DFT results

SrOs2B2 (space group I4/mmm, #139) by DFT-r2SCAN => net moment 0.00 μB per atom
NbFe3Co4 (space group Im-3m, #229) by DFT-PBE => net moment 1.70 μB per atom
BaHgSn (space group Pnma, #62) by DFT-r2SCAN => energy of formation -0.68 eV per atom
Li15Lu16AuO32 (space group P1, #1) by DFT-HSE06 => volume 12.4 Å³ per atom
KCuIO5 (space group C2/c, #15) by DFT-r2SCAN => calculated band gap 1.55 eV
LiMg3PbBi (space group Pmm2, #25) by DFT-r2SCAN => energy of formation -0.33 eV per atom
ScTiO3 (space group R32, #155) by DFT-r2SCAN => volume 11.1 Å³ per atom
PrFe2Si2 (space group I4/mmm, #139) by DFT-PBE => density 6.41 g/cm³, energy above competing phases -57 meV/atom, states at Fermi level 0.69 per eV per atom
Co2TaGa (space group Fm-3m, #225), transition: Curie by PBE linear response => Curie-Weiss temperature by linear response 599 K, magnon bandwidth by linear response 834 meV
gamma-chromium oxyhydroxide (space group Cmc21, #36) by r2SCAN+rVV10 => density 4.06 g/cm³, energy above competing phases 21 meV/atom, cohesive energy 4.91 eV/atom [lab value: CrO(OH) (bracewellite, Pnma): density 4.47 g/cm³ (single crystal)]
Ba2PCl (space group R-3m, #166) by r2SCAN+rVV10 => density 4.07 g/cm³, energy above competing phases -36 meV/atom, cohesive energy 4.32 eV/atom [lab value: density 4.01 g/cm³ (anti-α-NaFeO2 type)]
Be2MnN2 (space group C2/c) by DFT-PBE => density 4.08 g/cm³, energy above competing phases 253 meV/atom, cohesive energy 4.93 eV/atom
GaAl(PO4)2 (space group C2, #5) by G0W0@r2SCAN => calculated excess of the least direct gap over the band gap by G0W0, before the exciton 0.00 eV
AlSiSe3 (space group P-31m, #162) by r2SCAN+rVV10 => net moment 0.00 μB per atom
LiGd2FeO6 (space group P21/c, #14) by DFT-PBE => volume 11.1 Å³ per atom
NiAs-type manganese arsenide by PBEsol+DMFT at 600 K with a fixed double counting => magnetic ions' share of the states at the poorer edge of the gap by DMFT, taken as 0 if there is no gap or a wide band sets it 0.0 %, mean lasting moment of the Mn atoms by DMFT 3.2 μB
Li7Au2As3 (space group Imm2, #44), no spin by DFT-r2SCAN => energy of formation -0.64 eV per atom
FePt5As (space group P4/mmm) by DFT-r2SCAN => largest atomic moment 3.69 μB, magnetisation 0.00 T, size of the spin polarisation at Fermi level 0.0 %, lead of parallel spins over the best other order -38 meV per magnetic atom
sodium antimony disulfide (space group P2/c, #13) by DFT-PBE => energy of formation -0.66 eV per atom
CrTiN2 (space group R-3m) by DFT-PBE => calculated band gap 0.00 eV
Rb3TbS3 (space group C2/m) by DFT-r2SCAN (remark: 4f moments left out) => net moment 0.00 μB per atom
Li2CeN2 (space group P-3m1, #164) by the RPA on formation and cohesion (on PBEsol's orbitals) => formation energy by the RPA -1.05 eV per atom
Li2TiTeO6 (space group R3, #146) by DFT-r2SCAN => net moment 0.00 μB per atom
Ti4SiB (space group P4/nbm) by DFT-r2SCAN => energy of formation -0.56 eV per atom